Calculated properties

Hf₃TaSe₈ (hafnium tantalum selenide), two-dimensional (2D) nanosheet; PBE; DOS within ~0.2 eV of EF: 0.356 states/eV per atom
CaRu₂ZrO₆ (calcium ruthenium zirconium oxide) (space group R32), pressure: 10 GPa; LDA; DOS within ~0.2 eV of EF: 0.714 states/eV per atom; largest atomic spin magnetic moment: 0.000 μB
TiCl3, sheet; LDA; DOS within ~0.2 eV of EF: 0.782 states/eV per atom; spin polarization near the Fermi level: 99.04 %; largest atomic spin magnetic moment: 0.754 μB
CoNiSi2 (space group P21); r2SCAN; DOS within ~0.2 eV of EF: 0.399 states/eV per atom
TiNbS₄ (titanium niobium sulfide), two-dimensional (2D) nanosheet; PBE; DOS within ~0.2 eV of EF: 0.463 states/eV per atom; largest atomic spin magnetic moment: 0.390 μB
CdSnN2 (space group R3m); PBE+D3(BJ); DOS within ~0.2 eV of EF: 0.168 states/eV per atom; mean carrier speed at the Fermi energy: 1.861 10⁵ m/s
Pd2Au3In2Si3 (space group P2/m); PBE; DOS within ~0.2 eV of EF: 0.294 states/eV per atom
Au-Cu-In-Sn compound Au₂Cu₂InSn (space group I4mm), shear strain of +3.38% between the [110] and [001] directions; PBE+D3(BJ); DOS within ~0.2 eV of EF: 0.307 states/eV per atom
Co-Ni-Cu compound Co₄Ni₃Cu (space group Pmmm); LDA; DOS within ~0.2 eV of EF: 1.202 states/eV per atom; spin polarization near the Fermi level: -71.87 %; largest atomic spin magnetic moment: 1.623 μB
copper silver selenide (space group P4/nmm), uniaxially strained by +1.5% along [110]; PBEsol (remark: doubtful); DOS within ~0.2 eV of EF: 0.097 states/eV per atom
PtCoOSe (space group R3m), +3% uniaxial strain along [11-20], other dimensions held; PBE (remark: doubtful); DOS within ~0.2 eV of EF: 0.462 states/eV per atom
ZrTiSi₂ (zirconium titanium silicide) (space group Pmn2₁), -2% isotropic strain within the (010) plane; optB88-vdW; DOS within ~0.2 eV of EF: 0.314 states/eV per atom
lanthanum hexaboride (space group Pm3̄m), uniaxially strained by -1.5% along [001]; SCAN; DOS within ~0.2 eV of EF: 0.121 states/eV per atom; strain energy per atom: 3.732 meV atom⁻¹; uniaxial tensile stress (negative in compression): -7.739 GPa
VTi₄CN₄ (space group Immm); revPBE; DOS within ~0.2 eV of EF: 0.472 states/eV per atom
BaSrRu₂O₆ (barium strontium ruthenium oxide) (space group Imm2); PW91; DOS within ~0.2 eV of EF: 0.412 states/eV per atom; spin polarization near the Fermi level: -25.71 %; largest atomic spin magnetic moment: 1.209 μB
Ge₄Si₃C (space group Cm), -3.6% isotropic strain within the (001) plane; PBEsol; DOS within ~0.2 eV of EF: 0.145 states/eV per atom; strain energy per atom: 27.11 meV atom⁻¹; half-trace of the in-plane stress tensor (compression negative): -6.331 GPa